r2SCAN predicts that Mn segregated at the Σ7 (321)[-111] symmetric tilt grain boundary in fcc Cu (X_Cu substitutional at the GB, distance to GB plane 1.1 Å, one X atom per 0.96 nm²) (remark: this method missed its lab check) has an E_seg vs. substitutional solute in bulk Cu (E_seg < 0: segregation favored) of -0.13 eV.